{"compound": "GeSi7C7Sn", "space_group": "P3m1", "system": "-0.5% uniaxial strain along [0001]", "method": "GFN1-xTB (tight binding)", "computed bandgap energy [eV]": 0.00}
{"compound": "3R-CuLaO2", "system": "+1.5% (0001) biaxial strain", "method": "HSE06+D3(BJ)", "computed bandgap energy [eV]": 3.84}
{"compound": "GaLuO3", "space_group": "Imm2", "method": "r2SCAN+D3(BJ)", "computed bandgap energy [eV]": 3.97}
{"compound": "LiRhIn2", "space_group": "Fm-3m", "method": "DFT (r2SCAN)", "computed bandgap energy [eV]": 0.00}